Crystal  Space group  Functional  Result
Ca₂OSe  P4/nmm, tetragonal  r2SCAN  energy of formation -2.70 eV/atom
Ag₃PuBr₂F₆  C2/m, monoclinic  r2SCAN  sizes of spin moments (with spin-orbit coupling, Pu) 2.67 μB
C10H4Fe2O7S  P-1  r²SCAN+rVV10  electron mass (at 10° from a) 14 m_e; electron mass (at 16° from the normal to the ac plane) 36 m_e
Sr3Ag2Sc2O5S2  I4/mmm  r2SCAN  field gradient Vzz (Ag) -1.55 ×10²¹ V/m²; field gradient's asymmetry (Ag) 0.00; field gradient Vzz (Sc) 6.25 ×10²¹ V/m²; field gradient's asymmetry (Sc) 0.00; quadrupole coupling size (Sc) 33.3 MHz; highest NQR line (Sc) 7.13 MHz
Tb₃Zn₁₁  Immm, orthorhombic  r2SCAN  interband ε2 (0.5 eV) 79; interband ε2 (0.75 eV) 44; interband ε2 (1 eV) 33; interband ε2 (1.25 eV) 35; interband ε2 (1.5 eV) 32; interband ε2 (2 eV) 20
Rb₂SrZrSe₄  P2/m, monoclinic  r²SCAN+rVV10 shifted to the HSE06 gap  refractive index at long wavelengths 2.39; electronic permittivity 5.72; refractive index at 589 nm 2.67; birefringence at long wavelengths 0.209; birefringence at 589 nm 0.346; onset of direct absorption at 1 per μm 1.84 eV
Al2TiCl8  C2/c  r²SCAN+U+rVV10 shifted to the HSE06 gap  refractive index at 589 nm (nearly perpendicular to the bc plane) 1.71; refractive index at 589 nm (along b) 1.74; refractive index at 589 nm (at 6° from c) 1.75
ScTiP  P4/nmm, tetragonal  r2SCAN  wavelength (dip in reflectance) 440 nm; reflectance (dip in reflectance) 40 %